* In, (110) slab, approx. thickness 13 Å, W instead of the outermost In: PBEsol calculated band gap 0.00 eV
* ordered GeS0.2Te0.8 (Cm), (010) face, thickness t = 8.2 Å: HSE06@PBE calculated band gap 1.04 eV